Simulation summary

Cd2Zn4S5Se [Cm], point defect V_Cd⁰ (next to 2 S and 2 Se), 36-atom host supercell, chemical potentials taken from the elemental phases by PBEsol => E_form 2.82 eV
Hf3Si2 [P4/mbm], point defect V_Hf⁰ (6-fold site), Hf-rich environment, 30 atoms per supercell by r2SCAN+SOC (remark: doubtful: it includes the strain energy of another functional's geometry) => E_form 4.10 eV
Sn4SeTe3 [Cmmm], neutral Se vacancy, 32-atom cell, from the pure elements by r2SCAN => E_form 2.46 eV
AlB2P2As [P21], point defect As_P⁰ (next to 4 B), 48-atom host supercell, chemical potentials taken from the elemental phases by MACE-MPA-0 (machine-learned potential) => E_form 0.44 eV